Within HSE06-D3(BJ)//r2SCAN+rVV10, a neutral Be atom on Ga's site in H-covered GaP(001)-2×2 (one H on each dimer, 1.18 nm² cell) (remark: r2SCAN+rVV10 missed its lab check; may include the trapping of the dopant's carrier) is found to have a segregation energy from the tenth atomic layer to the second atomic layer (negative if favourable) of -0.17 eV, a segregation energy from the tenth atomic layer to the fourth atomic layer (negative if favourable) of -0.15 eV, a segregation energy from the tenth atomic layer to the sixth atomic layer (negative if favourable) of 0.02 eV and a segregation energy from the tenth atomic layer to the eighth atomic layer (negative if favourable) of -0.01 eV.